At the r2SCAN level, TiCu₃Al (P2₁/m, #11) shows a site magnetic moment (max.) of 0.73 μB, a saturation magnetisation μ_0M_s of 0.17 T, a magnitude of the spin polarisation of the Fermi-level density of states of 10 % and a ferromagnetic stabilization energy relative to the lowest competing magnetic order of 6 meV per magnetic atom. According to r2SCAN, the ordered Mg₁.₅Zn₀.₅Au₃ (31-1) surface (P2₁/m, #11) has a surface energy σ of 0.93 J/m². According to r2SCAN, BiSbO4 (P21/c) has a density of 8.12 g cm⁻³, a decomposition energy ΔEd (compound minus competing phases) of 34 meV per atom and a cohesive energy Ec of 4.18 eV per atom. At the r2SCAN with spin-orbit coupling level, ordered CdTe₀.₂Se₀.₈ (P3m1, #156) shows a valence-band-edge spin splitting calculated with r²SCAN of 0.000 meV, a r2SCAN k-linear spin-splitting coefficient at the VBM of 0.00 eV Å, a relative weight of the Rashba component in the r2SCAN valence-band-edge spin texture of 0.00 %, a r2SCAN spin splitting at the conduction band minimum of 0.000 meV and a r2SCAN k-linear spin-splitting coefficient at the CBM of 0.01 eV Å.